Simulation summary

Crystal  System  Functional  Remark  Final-state energy relative to the isolated neutral passivated site and gas-phase H2 [eV]
As_2O≡Ga• centre near the interface of Al2O3 on cation-terminated In0.5Ga0.5As(001)  0.5 Å into the In0.5Ga0.5As from interface 2, the lower cation-terminated (001) face of In0.5Ga0.5As against Al2O3, total charge 0, reaction: among the atoms of Ga-H + H′2, a step that breaks In-H and H-H and forms Ga-H, In-O and H-H  HSE06  one path at one site in one model; not checked against measurements  0.25